First-principles data

| formula | system | functional | remark | result |
|---|---|---|---|---|
| clean, distorted cubic TaN(100) surface | C atom (bonded to 3 H and Si; one of 3 alike) of intact adsorbed SiMe3(OMe), surface coverage 0.65 nm⁻² | RPBE ΔSCF on r2SCAN+rVV10 geometries | not checked against measurements; the thin slab distorts; the surface is metastable, as it has a lower form; the slab is probably too thin, so it may be 0.4 eV off; at best metastable, as a reacted form is lower; a charge-transfer final state, so the main line may lie higher | core-level C 1s binding-energy shift (relative to C bonded to 3 H and Si in gaseous SiMe3(OMe), after adding the adsorbate-free surface's work function) -0.62 eV |
| gaseous tert-butanethiol (tBuSH) | C atom (bonded to 3 C and S), in the isolated-molecule limit | all-electron r2SCAN ΔSCF on r2SCAN+rVV10 geometries | - | carbon 1s core-electron binding energy shift (ΔCEBE) from C bonded to 4 H in gaseous CH4 0.65 eV |
| baddeleyite (ZrO2) | C atom occupying an O lattice site neighboring a C atom occupying an O lattice site, charge 0, on the O site with 4 Zr at 2.15 to 2.27 Å and the O site with 3 Zr at 2.05 to 2.16 Å, atom: C with 1 C at 1.37 Å and 3 Zr at 2.19 to 2.42 Å, part of the defect | r2SCAN ΔSCF | such values missed their lab check; less sure, as charge may have moved towards the hole | C 1s binding energy minus that of interstitial carbon in charge state +4 -9.10 eV; final-state contribution to the C 1s core-level shift relative to interstitial C in charge state +4 -1.36 eV |
| pristine anatase TiO2(101) | C atom (in C6H14N; bonded to H, N and 2 C; C-N 1.47 Å, C-C 1.53 to 1.54 Å) of the adsorbed product of the step SiH3* → SiH2* + H* (earlier: SiH3(NiPr2) dissociates at its bond to NiPr2), surface coverage 0.86 nm⁻² | PBEsol ΔSCF on r2SCAN+rVV10 geometries | not checked against measurements; the product may have lower forms | core-level C 1s binding-energy shift (relative to C bonded to H, N and 2 C in gaseous SiH3(NiPr2)) -0.61 eV |
| bare MgO (100) substrate | C atom (bonded to 3 F and C; C-F 1.32 to 1.37 Å, C-C 1.54 Å) of intact adsorbed hexafluoroacetylacetone (enol), surface coverage 0.71 nm⁻² | HSE06 ΔSCF on r2SCAN+rVV10 geometries | not checked against measurements; at best metastable, as a reacted form is lower; a bond of the surface opens; less sure, as electrons probably drifted into a level that the hole pulls down | C 1s core-electron binding energy shift (ΔCEBE) relative to isolated Hhfac (C attached to 3 F and C, bonds to non-H atoms of 1.32, 1.34, 1.35 and 1.54 Å) -1.98 eV |
| Si(100)-(2×1) with two Cl atoms per dimer, one at each end | C atom (in C4H12O4Ti; bonded to 3 H and O; one of 4 alike) of reacted Ti(OMe)4 (turned into C4H12ClO4Ti (with Cl from the slab, on Si)), surface coverage 0.85 nm⁻² | r2SCAN ΔSCF on r2SCAN+rVV10 geometries | not checked against measurements; other products may be lower | core-level C 1s binding-energy shift (relative to C bonded to 3 H and O in gaseous Ti(OMe)4) -0.09 eV; initial-state part of the C 1s shift (relative to C bonded to 3 H and O in gaseous Ti(OMe)4) 1.07 eV; final-state (screening) part of the C 1s shift (relative to C bonded to 3 H and O in gaseous Ti(OMe)4) -1.16 eV |
| polar-face SiO2/4H-SiC interface model 4 | C atom (bonded to 1 C at 1.65 Å and 3 Si at 1.88 to 1.95 Å; 1.2 Å from the defect's centre; 1.3 Å into the 4H-SiC from the interface at the Si face (0001) of 4H-SiC) at a regular C-C bond with added 2 H (charge +2; 0.1 Å into the 4H-SiC from the interface at the Si face (0001) of 4H-SiC) in a stack | PBEsol ΔSCF on HSE06 geometries | atoms' shifts narrowly missed their lab check; one small model of the interface; a bond of the stack has broken; the named bond stays whole, and another breaks | C 1s core-level shift relative to the same atom in the defect-free structure 1.02 eV; C 1s initial-state shift referenced to the same atom without the defect 1.07 eV; final-state (screening) contribution to the C 1s binding energy shift relative to the same atom in the defect-free structure -0.05 eV |
| bare amorphous InGaZnO4 | C atom (bonded to H, 2 C and Pt; one of 3 alike) of intact adsorbed Pt(MeCp)Me3, coverage 0.86 per nm² | PBEsol ΔSCF on r2SCAN+rVV10 geometries | not checked against measurements; one small patch, and a learned potential made the glass | core-level C 1s binding-energy shift (relative to C bonded to H, 2 C and Pt in gaseous Pt(MeCp)Me3, a mean over 3 such atoms) 0.56 eV |